PBE gives rhombohedral Pb₄GeSeTe₄ [R3m] a mean electron effective mass of 0.12 electron masses. r²SCAN gives orthorhombic ZnFe₂B₂ [Cmmm] (remark: doubtful: it includes the strain energy of another functional's geometry) a formation energy of -0.12 eV per atom. PET-OMAD-S+D3(BJ) (machine-learned potential) gives trigonal Mo₂SSe₂Te [P3m1] (pressurized to 6 GPa) a volume of 17.8 Å³ per atom. rev-vdW-DF2 gives MoNI [P-6m2] (at 1.5 GPa) a volume of 16.1 Å³ per atom.